formula, symmetry, system, functional, remark, result
RuVHf2, P4/mmm, fixed Hf2TaRu cell, r²SCAN+SOC, -, density of states within about 0.2 eV of the Fermi level 1.189 states/eV per atom
AlTi5ZrP2, Amm2, fixed ZrTi5AlAs2 cell, DFT (PBEsol), -, density of states within about 0.2 eV of the Fermi level 0.512 states/eV per atom
IrCr5, P4/mmm, biaxially strained by -1% in the (100) plane, DFT (PBEsol), doubtful, density of states within about 0.2 eV of the Fermi level 1.019 states/eV per atom; spin polarisation near the Fermi level 3.70 %; largest spin moment on one atom 0.292 μB; energy relative to the unstrained cell 4.322 meV/atom
Mo2B, P-31m, -, r2SCAN meta-GGA, -, density of states within about 0.2 eV of the Fermi level 0.501 states/eV per atom